- ordered WS1.5Te0.5 [C2/m]: PET-MAD-S 1.6+D3(BJ) (machine-learned potential) lowest zone-centre optic mode frequency (negative when imaginary) 16.64 cm^-1
- ordered HfAs0.5P0.5 [P63/mmc]: PET-MAD-S 1.6 (machine-learned potential) lowest zone-centre optic mode frequency (negative when imaginary) 76.82 cm^-1
- Co2NiAg [I4/mmm]: PET-OMat-S (machine-learned potential) lowest zone-centre optic mode frequency (negative when imaginary) 126.1 cm^-1
- WNiAl [Cmmm]: PET-OMat-S (machine-learned potential) (remark: doubtful: it relaxed to a cell whose proportions differ from the given one's by over 8%) lowest zone-centre optic mode frequency (negative when imaginary) 129.3 cm^-1
- PdGaO2 [R-3m]: SevenNet-0 (machine-learned potential) lowest zone-centre optic mode frequency (negative when imaginary) 94.60 cm^-1
- In2AuCoSb2 [R-3m]: PET-OMat-S (machine-learned potential) lowest zone-centre optic mode frequency (negative when imaginary) 55.47 cm^-1
- SrMgIrO6 [P312]: MACE-MPA-0 (machine-learned potential) lowest zone-centre optic mode frequency (negative when imaginary) 97.94 cm^-1
- MnFe2CoNi2 [P4mm]: PET-OMat-S (machine-learned potential) lowest zone-centre optic mode frequency (negative when imaginary) 109.6 cm^-1